Calculated properties

Within HISS + one-dimensional multiphonon theory with HSE06 coupling, Ru_Ga in gallium mononitride (total magnetic moment 1 μB for q = +2 and 0 μB for q = +1) (remark: from an extrapolated curve; other routes probably dominate; such values missed their lab check badly, and real capture can be far faster) is found to have a direct multiphonon hole capture cross-section at 300 K, charge state +1 of 8.2e-20 cm².

Within RPBE//rev-vdW-DF2, the reaction Ta(HBr)NBr* → TaNBr* + HBr* on N-terminated ε-TaN(10-11) (remark: this method puts whole depositions too far uphill) is found to have a ΔEr (each adsorbed species calculated separately) of -0.32 eV.

the reaction Rh(hfac)(CO)2(g) + 5/4 N2H4(g) → Rh(s) + CF3CHO(g) + 2 HCN(g) + 3 CO(g) + 1/4 N2(g) + 3 HF(g) (hfac: hexafluoroacetylacetonate) was studied in r2SCAN+rVV10//rev-vdW-DF2 (remark: this method missed its lab check, putting depositions too far uphill), where its ZPE-uncorrected reaction energy (electronic energies only) equals 4.08 eV, its ΔG at 200 °C with each gas at 1 bar equals -1.78 eV, its ΔG at 300 °C with each gas at 1 bar equals -2.87 eV and its ΔG at 400 °C with each gas at 1 bar equals -3.95 eV.

A Si atom (bonded to 4 Si at 2.32 to 2.40 Å; 1.8 Å into the Si from the interface) in a stack of HfSiO4/Si(001) interface was studied in PBEsol ΔSCF on HSE06 geometries (remark: atoms' shifts narrowly missed their lab check; one small model of the interface; the frozen core made Si's shifts 12% too large in test molecules), where its Si 2p core-level shift with respect to the mean binding energy in the silicon interior equals -0.20 eV, its initial-state contribution to the Si 2p core-level shift relative to the mean line inside the Si equals -0.29 eV and its total minus initial-state Si 2p core-level shift (both relative to the mean line inside the Si) equals 0.09 eV.

Within r2SCAN on r2SCAN+rVV10 geometries, a surface Mo atom (bonded to 2 O and 10 Mo, and to Cl of the adsorbate; 1.2 Å below the adsorbate-free surface's top heavy atom) beside intact adsorbed HfCl4 on Mo(110)-(2×1) with 0.5 ML of O in threefold hollow sites (at a coverage of 0.89/nm²) (remark: at best metastable, as a reacted form is lower) is found to have a Bader effective charge of molybdenum in the ground state of 0.53 e and a Bader atomic charge q(Mo) in the core-hole final state, hole charge counted of 0.08 e.

Within RPBE//rev-vdW-DF2, the NH2 adsorbate layer on the mixed Ni–Si termination of NiSi(010) (axis convention b < a < c) (supercell area of 1.16 nm²) (remark: not checked against measurements; the surface itself rearranges; lies above a mixture of thinner and denser layers in rev-vdW-DF2; may be far too high, as forms that rebuild the surface were set aside) is found to have an average formation energy per adsorbed species at 13.0 per square nanometre, relative to NH3 and H2 in the gas phase of 0.32 eV.

Within ωB97M-V//ωB97X-D3(BJ), ion-pair production in the gas phase (e + GeH(OH) → GeH⁺ + OH⁻ + e) (remark: not checked against measurements) is found to have a 0 K thermochemical limit for the reaction of 10.22 eV.

Within HISS, F on O's site in amorphous InGaZnO4 (mean over sites, Fermi level at the conduction band minimum, against ½F2 and ½O2) (remark: a learned potential made the glass; not checked against measurements; some sites trap no further electrons) is found to have a defect formation energy E^f[X^q] for q = +1 of -0.48 eV.